Computed values

Calculations on the (C_O–Ge_Al) defect complex in α-Al2O3 in No. 167 (lowest-energy configuration for each charge state) with DFT-HSE06 (remark: the supercell may bias an open shell's anisotropy; not checked against measurements) yield a gradient of formation energy against tensile biaxial strain, (001) plane, charge +1, p-type limit (EF at VBM) of -75 meV/%, a lowest slope of formation energy vs. tensile strain among defect orientations, uniaxial stress along [100], charge +1, Fermi level at the valence band maximum of -39 meV/% and a maximum strain derivative of the defect formation energy over orientations, uniaxial tension along [100], charge state +1, Fermi level at the VBM of -12 meV/%.
Calculations on the (Mg_Si–Li_i) defect complex in α-quartz SiO2 in No. 154 (lowest-energy configuration for each charge state) with HSEsol (remark: the supercell may bias an open shell's anisotropy; not checked against measurements) yield a strain derivative of the formation energy in charge state 0 under tensile biaxial strain in the (001) plane of -112 meV/%, a rate of change of the formation energy with uniaxial-stress tensile strain along [100], q = 0, lowest value over orientations of -75 meV/% and a strain sensitivity of the defect formation energy under [100] uniaxial tensile stress, signed maximum over orientations (q = 0) of -2 meV/%.
Calculations on the (Mg_Hf–Y_Hf) defect complex in monoclinic HfO2 (lowest-energy configuration for each charge state) with DD-r2SCAN (remark: the supercell may bias an open shell's anisotropy; not checked against measurements) yield a strain derivative of the formation energy in charge state 0 under tensile biaxial strain in the (001) plane of -103 meV/% and a strain derivative of the defect formation energy under uniaxial tension along [100], charge state 0 of -85 meV/%.